Crystal & Symmetry & Case & Method & Remark & Result & expt. \\
\hline
ordered Hf$_{0.5}$Zr$_{0.5}$TaGe & No. 107 & - & r2SCAN & - & calculated band gap E$_g$ 0.0 eV & - \\
SiS2 & - & sheet & HSE12s & - & calculated E$_g$^dir 2.974 eV & - \\
ordered Ba$_{0.5}$Ca$_{0.5}$Si$_2$ & No. 191 & m/n superlattice, m = 2, n = 2 & PBEsol & - & electronic density of states near the Fermi level (within about 0.4 eV) 0.488 states/eV per atom & - \\
AgGa$_2$HgO$_4$ & No. 187 & - & SevenNet-l3i5 (machine-learned potential) & - & mean atomic volume 13 A^3/atom & - \\
Fe3Pd2Pt2Ni & P4/nmm & 2 + 2 superlattice & PBEsol & - & net magnetic moment μ 1.4 μ_B/atom & - \\
HfSe$_4$V & No. 164 & m/n superlattice, m = 1, n = 1 & rev-vdW-DF2 & - & mean atomic volume 22 A^3/atom & - \\
B11 AuTi & - & - & PBEsol & - & ΔH$_f$ -0.5 eV atom⁻¹ & - \\
ordered Cr$_3$Sn$_{0.5}$Ge$_{0.5}$ & No. 164 & m/n superlattice, m = 2, n = 2 & r2SCAN & - & calculated band gap E$_g$ 0.0 eV & - \\
CoMnNiPd & No. 160 & m/n superlattice, m = 1, n = 1 & HSE06 & doubtful: it relaxed to a cell whose proportions differ from the given one's by over 8% & net magnetic moment μ 1.9 μ_B/atom & - \\
Al$_2$Co$_2$Cu & No. 107 & - & PBEsol & - & calculated band gap E$_g$ 0.0 eV & - \\
AgGaS$_2$ & No. 115 & - & SevenNet-0+D3(BJ) (machine-learned potential) & - & elastic constant C$_{44}$ 19.49 GPa; isotropic Poisson ratio (VRH) 0.377; polycrystalline P-wave velocity 4.321 km/s; isotropic aggregate V$_S$ 1.922 km/s; Debye temperature from elastic constants 233.3 K & AgGaS2 (I-42d): Poisson's ratio = 0.37, Debye temperature = 255 K (single crystal) \\
Ca$_2$CuGe$_2$Ni$_3$ & No. 156 & - & r2SCAN & - & electronic density of states near the Fermi level (within about 0.4 eV) 0.487 states/eV per atom & - \\
Ag2Au & P-3m1 & - & HSE06 & - & calculated band gap E$_g$ 0.0 eV & - \\
HgCdSTe & R3m & - & LDA & - & mean atomic volume 29 A^3/atom & - \\
ordered Co$_3$Al$_{0.5}$Ga$_{0.5}$ & No. 129 & m/n superlattice, m = 2, n = 2 & MACE-MPA-0 (machine-learned potential) & - & mean atomic volume 12 A^3/atom & - \\
FeHfZn$_4$ & No. 216 & - & HISS & - & mean atomic volume 14 A^3/atom & - \\
Bi$_2$Po$_2$S & - & sheet, bilayer, 0° twist, Po atop Bi & rev-vdW-DF2 & - & binding energy per unit area between the two layers 0.307 J/m2 & - \\
AsLi$_2$PS$_2$Se$_2$ & No. 6 & m/n superlattice, m = 3, n = 3 & PBEsol & doubtful & reflectivity R(λ = 589 nm) 45.70 %; 589 nm refractive index 2.908; k at 589 nm 2.479 & - \\
InSiSr$_2$ & No. 38 & - & LDA & - & electronic density of states near the Fermi level (within about 0.4 eV) 0.470 states/eV per atom & - \\
LaMnRh$_2$Y & No. 59 & m/n superlattice, m = 2, n = 2 & PET-OMat-S (machine-learned potential) & - & bulk modulus 80 GPa & - \\
H$_2$In$_2$SSe & No. 1 & m/n superlattice, m = 1, n = 1 & PET-OMAD-S+D3(BJ) (machine-learned potential) & doubtful: it relaxed to a cell whose proportions differ from the given one's by over 8% & ΔH$_f$ -0.3 eV atom⁻¹ & - \\
AgGaSeS & Pmm2 & 3 + 3 superlattice & HSE06 & - & bulk modulus 60 GPa & - \\
MgO$_3$Sn & No. 63 & - & PBEsol & - & mean atomic volume 11 A^3/atom & - \\
Nb$_2$PtV$_2$ & No. 13 & m/n superlattice, m = 2, n = 2 & OFR2 & doubtful: it includes the strain energy of another functional's geometry & ΔH$_f$ -0.2 eV atom⁻¹ & - \\
Ag$_3$Ti & No. 59 & - & PBEsol & - & mean atomic volume 16 A^3/atom & - \\
ordered MgZr$_{0.5}$Ti$_{0.5}$O$_3$ & No. 146 & m/n superlattice, m = 1, n = 1 & HSE06 & - & calculated band gap E$_g$ 5.4 eV & - \\
ordered La$_2$Se$_{1.5}$S$_{1.5}$ & No. 2 & m/n superlattice, m = 2, n = 2 & GW (G₀W₀@r2SCAN) & - & calculated band gap E$_g$ 1.6 eV & - \\
CsKCeI5Br & Cm & 1 + 1 superlattice & r2SCAN & - & average distance between Cs and its 12 nearest neighbours 4.187 angstrom; average distance between K and its 12 nearest neighbours 4.170 angstrom & - \\
GaIrLiNi & No. 216 & - & PBEsol & - & ΔH$_f$ -0.4 eV atom⁻¹ & - \\
AlB2-type NbB2 & P6/mmm & - & r2SCAN & - & mean atomic volume 9 A^3/atom & - \\
cubic perovskite CaNbO$_3$ & No. 221 & - & LDA & doubtful: it includes the strain energy of another functional's geometry & ΔH$_f$ -3.1 eV atom⁻¹ & - \\
MgSe & No. 136 & - & HSE12 & - & calculated band gap E$_g$ 3.9 eV & MgSe (zincblende, F-43m): band gap = 4.0 eV \\